Calculated properties

1. monoclinic Be1 Ga2 O4 [Cc]: DFT (r2SCAN) density 4.52 g cm⁻³, E_hull (compound itself excluded from the hull) 33 meV/atom, cohesive energy 5.29 eV/atom
2. Ni6Al2C [Fm-3m]: DFT (r2SCAN) compression modulus 209 GPa
3. triclinic F8 Ga4 H3 O4 Rb1 [P1]: derived from HSE06, and from the study of self-trapping (r²SCAN, with the carrier's self-interaction removed), with any spin-orbit correction theoretical Eg (incl. any SOC shift) − STH level depth 1.78 eV
4. monoclinic Au1 O28 Ta3 Y12 [P2]: r²SCANh mean atomic volume 13.2 Å³ per atom
5. antifluorite dimagnesium stannide: hybrid DFT (HSE06) theoretical minimum vertical gap between the valence and conduction bands 2.05 eV [experiment: smallest direct gap 1.2 eV]
6. PbSiC2 [I-42d], (100) surface: DFT (r2SCAN) surface energy 0.94 J/m²
7. rhombohedral Ba8 H32 La6 Se1 [R-3]: r²SCAN+rVV10 compression modulus 43 GPa
8. Tl2WO6 [Pbcn]: DFT (r2SCAN) mean atomic volume 13.4 Å³ per atom